First-principles data

r²SCAN+rVV10 predicts that a film of fcc Ag(100) on orthorhombic SrBi2Ta2O9(100) has a minimum interfacial distance of 2.23 Å and an interface dipole (ID) of -1.16 eV.
r²SCAN+rVV10 predicts that a film of cubic DyH2(110) on monoclinic InGa3N4(010) [wurtzite (11-20)] (remark: this method failed a lab check: work of separation) has a work of separation of 1.85 J m-2.